Computed values

volume diffusion of hafnium in rhodium
functional: RPBE
remark: the same calculation in r2SCAN missed its lab check
migration barrier of the Hf_Rh–V_Rh complex: 1.71 eV